First-principles data

Na2CdGeSe4 [I-42m]; hybrid DFT (HSE06); theoretical lowest direct band-gap energy E_dir 2.373 eV
Cs2SCl4IBr [I4mm]; DFT (r2SCAN); theoretical lowest direct band-gap energy E_dir 1.912 eV
InGa3P4 [Pm]; DFT (r2SCAN); theoretical lowest direct band-gap energy E_dir 1.412 eV
SrGeF [R-3m]; DFT-LDA; theoretical lowest direct band-gap energy E_dir 0.637 eV
Pb2Bi2STe4 [R3m]; MN15; theoretical lowest direct band-gap energy E_dir 1.560 eV
Cs3RbS2 [P-4m2]; hybrid DFT (HSE06); theoretical lowest direct band-gap energy E_dir 2.809 eV
HgZnS2 [R3m]; r2SCAN0; theoretical lowest direct band-gap energy E_dir 2.101 eV
RbMg4P2As [P4/mmm]; mBJ; theoretical lowest direct band-gap energy E_dir 2.240 eV
MgZnSSe [R3m], -2.4% isotropic strain within the (10-10) plane; DFT-LDA; theoretical lowest direct band-gap energy E_dir 1.960 eV
Bi3AsS6 [R3m]; HSE06+D3(BJ); theoretical lowest direct band-gap energy E_dir 0.903 eV
Ca3BeN2O [P4/mmm], lattice parameters set to Sr3BeN2O values; hybrid DFT (HSE06); theoretical lowest direct band-gap energy E_dir 1.761 eV
HgBe3Se4 [P-43m]; hybrid DFT (HSE06); theoretical lowest direct band-gap energy E_dir 2.648 eV
KNa2POS3 [Cm], +4.5% isotropic strain within the (001) plane; DFT (PBEsol); theoretical lowest direct band-gap energy E_dir 3.027 eV
CdI2-type silicon disulfide, +2.25% uniaxial deformation along [11-20], cell otherwise fixed; r2SCAN+D3(BJ); theoretical lowest direct band-gap energy E_dir 2.272 eV
TlSbBr6 [C2/m]; HISS; theoretical lowest direct band-gap energy E_dir 2.049 eV
barium zincate [P3121]; hybrid DFT (HSE06); theoretical lowest direct band-gap energy E_dir 3.978 eV
BaSr2CaO4 [Cmmm], -0.8% isotropic strain within the (001) plane; B3LYP; theoretical lowest direct band-gap energy E_dir 4.706 eV
double perovskite MgLa2GeO6, at a pressure of 20 GPa; evGW0@r2SCAN; theoretical lowest direct band-gap energy E_dir 7.131 eV
MgGa2Se3Te [P1], -0.75% axial strain in the [010] direction; hybrid DFT (HSE06); theoretical lowest direct band-gap energy E_dir 2.569 eV
Ca4ZnO5 [I4], sheared by +3.6% between the [001] and [110] axes; HISS; theoretical lowest direct band-gap energy E_dir 5.922 eV; elastic strain energy 4.161 meV/atom; tangential stress 2.864 GPa
K5PS [P4/mmm]; evGW@r2SCAN; theoretical lowest direct band-gap energy E_dir 1.947 eV
CsTe [Pbam]; hybrid DFT (HSE06); theoretical lowest direct band-gap energy E_dir 1.893 eV
AlB2N3 [Cm], +2% biaxial strain in (001), no Poisson relaxation; hybrid DFT (HSE06); theoretical lowest direct band-gap energy E_dir 4.554 eV
Tl2ZrF6 [P-3m1]; hybrid DFT (HSE06); theoretical lowest direct band-gap energy E_dir 6.286 eV
K2SrSnTe4 [I-42m], +0.75% axial strain in the [100] direction; GLLB-SC; theoretical lowest direct band-gap energy E_dir 2.003 eV
Mg3AlGaSe6 [R3m], +3% uniaxial deformation along [1-100], cell otherwise fixed; HISS+SOC; theoretical lowest direct band-gap energy E_dir 0.590 eV
rutile SnO2 [P42/mnm], -3% uniaxial strain along [001], other dimensions held; hybrid DFT (HSE06); theoretical lowest direct band-gap energy E_dir 3.350 eV; elastic strain energy 16.81 meV/atom; axial stress under uniaxial loading (tensile positive) -14.82 GPa [lab value: unstrained SnO2 (tetragonal, P42/mnm): band gap 3.6 eV]
HgGa2S2Se2 [C2], at a pressure of 1 GPa; PBEsol+D3(BJ); theoretical lowest direct band-gap energy E_dir 1.240 eV
Cu2InAlO4 [P2/m]; DD-PBE0; theoretical lowest direct band-gap energy E_dir 2.918 eV
MgCdZnO3 [P3m1], at 5 GPa; hybrid DFT (HSE06); theoretical lowest direct band-gap energy E_dir 1.894 eV
Sr2ZnO3 [Pnma]; hybrid DFT (HSE06); theoretical lowest direct band-gap energy E_dir 4.302 eV
LuZnNO [P4/mmm]; M06-SX; theoretical lowest direct band-gap energy E_dir 1.590 eV